At the r2SCAN+U level, monoclinic lanthanum nickel manganite (P2$_{1}$/m) shows a ΔE$_{f}$ of -2.8 eV atom⁻¹.
According to r2SCAN+rVV10, orthorhombic antimony telluride (Pnma) (spin polarization neglected) has a ΔE$_{f}$ of -0.1 eV atom⁻¹. In experiments on Sb2Te3 (rhombohedral, R-3m), the formation enthalpy is -56.5 kJ/mol (298 K).
At the DFT-PBEsol level, cubic MoRe$_{2}$Si (Fm$\bar{3}$m) shows a ΔE$_{f}$ of 0.0 eV atom⁻¹.
According to DFT-r2SCAN, hexagonal Co$_{2}$NbSi (P6$_{3}$/mmc) has a ΔE$_{f}$ of -0.4 eV atom⁻¹.
At the r2SCAN+U level, trigonal La$_{7}$Ti$_{4}$OsO$_{21}$ (P$\bar{3}$c1) shows a ΔE$_{f}$ of -3.4 eV atom⁻¹.
At the DFT-r2SCAN level, tetragonal nickel aluminate (I$\bar{4}$2d) shows a ΔE$_{f}$ of -2.7 eV atom⁻¹. As measured, NiAl2O4 (Fd-3m) has a formation enthalpy of -1915.9 kJ/mol (298 K).
According to DFT-r2SCAN, triclinic Mg$_{2}$MoO$_{5}$ (P$\bar{1}$) has a ΔE$_{f}$ of -2.5 eV atom⁻¹.
At the r2SCAN+rVV10 level, triclinic TeSO (P$\bar{1}$) shows a ΔE$_{f}$ of -0.6 eV atom⁻¹.
According to DFT-r2SCAN, orthorhombic Cu$_{2}$SiS$_{3}$ (Imm2) has a ΔE$_{f}$ of -0.5 eV atom⁻¹.
According to DFT-r2SCAN, tetragonal BaSrYNbO$_{6}$ (P4$_{2}$/n) has a ΔE$_{f}$ of -3.4 eV atom⁻¹.
At the DFT-r2SCAN level, tetragonal Sc$_{2}$Co$_{2}$In (P4/mbm) shows a ΔE$_{f}$ of -0.3 eV atom⁻¹.
According to DFT-HSE06, orthorhombic manganese molybdate (Pnma) has a ΔE$_{f}$ of -2.0 eV atom⁻¹. As measured, MnMoO4 (C2/m) has a formation enthalpy of -284.8 kcal/mol (298 K, solution calorimetry).
According to r2SCAN+U, monoclinic YTi$_{15}$O$_{24}$ (Cm) has a ΔE$_{f}$ of -3.2 eV atom⁻¹.
According to r2SCAN+rVV10, SnAsS (P-3m1) has a ΔE$_{f}$ of -0.1 eV atom⁻¹.
According to DFT-r2SCAN, monoclinic LiMgSc$_{5}$V$_{2}$N$_{8}$ (P2/m) has a ΔE$_{f}$ of -1.7 eV atom⁻¹.
At the DFT-r2SCAN level, Zr4W3Re9 (Pm-3m) shows a ΔE$_{f}$ of -0.2 eV atom⁻¹.
According to DFT-r2SCAN, monoclinic TiMo$_{4}$Ga$_{2}$ (P2/c) has a ΔE$_{f}$ of -0.2 eV atom⁻¹.
At the DFT-r2SCAN level, orthorhombic Cr$_{3}$In (Immm) shows a ΔE$_{f}$ of 0.1 eV atom⁻¹.
According to r2SCAN+rVV10, Bi2CuInO6 (P2/m) has a ΔE$_{f}$ of -1.3 eV atom⁻¹.
At the DFT-r2SCAN level, Na2Ga2Te3 (C2/m) shows a ΔE$_{f}$ of -0.8 eV atom⁻¹.
At the DFT-r2SCAN level, MnFe3B5 (Cmcm) shows a ΔE$_{f}$ of -0.3 eV atom⁻¹.
According to r2SCAN+rVV10, orthorhombic Ge$_{2}$SiS$_{6}$ (Ibam) has a ΔE$_{f}$ of -0.5 eV atom⁻¹.
At the r2SCAN+rVV10 level, triclinic SnSe$_{3}$ (P1) shows a ΔE$_{f}$ of -0.3 eV atom⁻¹.
At the DFT-r2SCAN level, SrMn2SiAs (I4mm) shows a ΔE$_{f}$ of -0.6 eV atom⁻¹.
According to DFT-r2SCAN, NbVO5 (C2/m) has a ΔE$_{f}$ of -2.6 eV atom⁻¹.
According to DFT-r2SCAN, TaVGe2 (P21) has a ΔE$_{f}$ of -0.3 eV atom⁻¹.
At the SCAN level, MnNb2O3 (P4/mmm) shows a ΔE$_{f}$ of -2.0 eV atom⁻¹.
At the DFT-r2SCAN level, tetragonal CoNiPd$_{2}$Cu (I4mm) shows a ΔE$_{f}$ of 0.0 eV atom⁻¹.
According to DFT-r2SCAN, BaNiTe2 (Cmcm) has a ΔE$_{f}$ of -1.0 eV atom⁻¹.
According to DFT-r2SCAN, cubic Ba$_{2}$MoTcO$_{6}$ (Fm$\bar{3}$m) has a ΔE$_{f}$ of -2.5 eV atom⁻¹.
At the DFT-HSE06 level, trigonal SrB$_{2}$O$_{3}$F$_{2}$ (P321) shows a ΔE$_{f}$ of -3.0 eV atom⁻¹.
At the r2SCAN+rVV10 level, rhombohedral BiSi$_{2}$O$_{4}$ (R32) shows a ΔE$_{f}$ of -2.5 eV atom⁻¹.